Calculated properties

According to HSEsol, a (100)-oriented surface of Al5 As6 In1 in C2 (film thickness 18.3 Å) has an electron affinity (EA) of 4.18 eV.
At the PBEsol level, a (100)-oriented surface of Nb1 O5 V1 in P4/nmm (film thickness 10.2 Å) shows an electron affinity (EA) of 5.60 eV.
According to r2SCAN, the (11-20) surface of SrRu2O6 in P-31m (5.2 Å film) has an electron affinity (EA) of 4.86 eV.
According to r2SCAN, a (001)-oriented surface of Mo1 O2 Rb2 S2 in C2/c (film thickness 4.2 Å) has an electron affinity (EA) of 2.81 eV.
At the optB88-vdW level, a (111)-oriented surface of lithium hexahydridoplatinate(IV) (Li₂PtH₆) in Fm-3m (film thickness 3.8 Å) shows an electron affinity (EA) of 2.61 eV.
According to mBEEF, a (110)-oriented surface of Mo1 N3 Y1 in P2₁/m (film thickness 11.9 Å) has an electron affinity (EA) of 4.09 eV.
At the r2SCAN level, a (11-20)-oriented surface of Au2 Ca2 P1 Sb1 in P3m1 (film thickness 6.7 Å) shows an electron affinity (EA) of 3.24 eV.
At the PBEsol level, a (010)-oriented surface of Cd3 S1 Se1 Te1 in Cc (film thickness 11.3 Å) shows an electron affinity (EA) of 4.37 eV.
At the HSEsol level, a (100)-oriented surface of Pb2 Se1 Te1 in Pmn2₁ (film thickness 11.1 Å) shows an electron affinity (EA) of 4.01 eV.
According to HSE06, the (010) surface of Ga3Al2PAs4 in Cm (8.0 Å film) has an electron affinity (EA) of 3.90 eV.
According to r2SCAN, a (001)-oriented surface of In1 N3 Sc2 in P4/nmm (film thickness 13.6 Å) has an electron affinity (EA) of 3.65 eV.
According to HSE06, a (100)-oriented surface of strontium trisulfide (SrS₃) in P-42₁m (film thickness 10.0 Å) has an electron affinity (EA) of 3.45 eV.